PBE gives rhombohedral iron palladium (space group R-3m) ((10-10) plane strained biaxially by -3%) a V/N of 13.6 Å³/atom.
PBE+D3(BJ) predicts that Ge2CO2 (space group I-4m2) has a V/N of 12.2 Å³/atom.
PBEsol predicts that hexagonal ZnIn2SnO6 (space group P-6m2) has a V/N of 12.7 Å³/atom.
rev-vdW-DF2 predicts that PtCu5Al2 (space group R-3m) has a V/N of 13.0 Å³/atom.
MACE-MPA-0+D3(BJ) (machine-learned potential) predicts that rhombohedral InGa3B4O12 (space group R32) ((0001) plane strained biaxially by -2.4%) has a V/N of 9.3 Å³/atom.
MACE-MPA-0 (machine-learned potential) predicts that monoclinic SnCO4 (space group C2/m) has a V/N of 14.1 Å³/atom.
LDA gives cubic Cs2TlNiF6 (space group Fm-3m) (pressurized to 5 GPa) a V/N of 15.4 Å³/atom.
PBE gives orthorhombic CoZn2O3 (space group Cmc21) (AFM stacking of FM (001) layers) a V/N of 12.2 Å³/atom.
PBE+D3(BJ) predicts that trigonal WSeTe (space group P-3m1) has a V/N of 22.0 Å³/atom.
EAM (force field) predicts that orthorhombic FeCoPdNi (space group Pmmm) has a V/N of 12.3 Å³/atom.
PBEsol predicts that rhombohedral PbSi5N8 (space group R-3m) ((0001) plane strained biaxially by +1.5%) has a V/N of 9.6 Å³/atom.
PET-MAD-S 1.6 (machine-learned potential) gives tetragonal CaMgH4 (space group P4/mmm) a V/N of 10.7 Å³/atom.